Simulation summary

1. α-cristobalite SiO2(101) with 4.9 single silanols per nm², band of the bend of OH bonded to Hf and Si (mixed with the Si-O stretch of OH bonded to Si; bend of OH bonded to Si; the higher in wavenumber of 2 such; 2 modes per cell) at the reacting site before the step Hf-O-H* + InMe3 → Hf-O-InMe2* + CH4 (earlier: HfCl4 binds at O-H and loses Cl as HCl, then H2O replaces the grafted group's Cl with OH, releasing HCl (three times)), 1.6 nm² cell: rev-vdW-DF2 (remark: not checked against measurements) integrated IR absorption intensity per cell, polarised along the surface normal 16 km/mol